GeO<sub>2</sub> [I-4m2, #119]; HSE06 hybrid DFT; calculated smallest valence-to-conduction band separation at the same k-point: 5.78 eV; density ρ: 3.29 g/cm3; decomposition energy (negative if stable): 20 meV per atom; vs measured: GeO2 (rutile, P42/mnm): band gap = 4.68 eV; GeO2 (α): density = 6.239 g/cm³
ZrFeH<sub>6</sub> [F-43m, #216]; r2SCAN meta-GGA; density ρ: 4.26 g/cm3; atomisation energy per atom: 3.34 eV per atom
UPt<sub>3</sub>Be<sub>2</sub> [P6/mmm, #191]; DFT (PBE); magnetic moment: 0.00 μB per atom
TlAlSi<sub>2</sub>Te<sub>5</sub> [P1, #1]; r²SCAN+rVV10; magnetic moment: 0.00 μB per atom
RbHgAuI<sub>6</sub> [I-4m2, #119]; HSEsol; magnetic moment: 0.00 μB per atom
Ni<sub>3</sub>Si [I4/mmm, #139]; r2SCAN meta-GGA; ΔH<sub>f</sub>: -0.39 eV per atom; vs measured: Ni3Si (Pm-3m): formation enthalpy = -35.5 kcal/mol, or -0.385 eV/atom (298 K)
CrThF<sub>6</sub> [P2/c, #13]; r²SCAN+rVV10 (remark: the magnetic order is undecided); maximum atomic magnetic moment μ<sub>max</sub>: 3.03 μB; magnetisation μ<sub>0M</sub>: 0.00 T; FM stabilisation energy against the most favourable competing order: 0.0 meV per magnetic atom
Rb<sub>2</sub>BaCrSe<sub>4</sub> [Fmm2, #42]; r2SCAN meta-GGA; magnetic moment: 0.00 μB per atom
NaMgNbO<sub>4</sub> [Imma, #74]; r2SCAN meta-GGA; calculated E<sub>gap</sub>: 3.21 eV
Ra<sub>5</sub>Mn<sub>2</sub>O<sub>9</sub> [Imm2, #44]; r²SCAN+U; maximum atomic magnetic moment μ<sub>max</sub>: 2.59 μB; magnetisation μ<sub>0M</sub>: 0.00 T; FM stabilisation energy against the most favourable competing order: -2 meV per magnetic atom
KCuTiI<sub>6</sub> [R3, #146]; r²SCAN+rVV10; mean atomic volume: 38.3 Å³/atom
AgCuB<sub>2</sub>S<sub>4</sub> [R3, #146]; HSEsol; calculated E<sub>gap</sub>: 2.95 eV
KCdSb [P-6m2, #187]; HSEsol; calculated E<sub>gap</sub>: 0.61 eV
Sc2MgZnSi2 [Immm]; r2SCAN meta-GGA; mean atomic volume: 17.9 Å³/atom
MnScO(AsO<sub>4</sub>) [C2/c, #15]; r²SCAN+U; mean atomic volume: 13.1 Å³/atom
Ca(O<sub>2</sub>)<sub>2</sub> [P4<sub>2</sub>/n, #86]; r2SCAN meta-GGA; magnetic moment: 0.40 μB per atom